Computed values

DFT-LDA run on In4Al2B2Sb7As (Amm2) finished: ΔH_mix relative to In₂AlBSb₄ (Pmm2) and In₂AlBAs₄ (Pmm2) = -6.403 meV atom⁻¹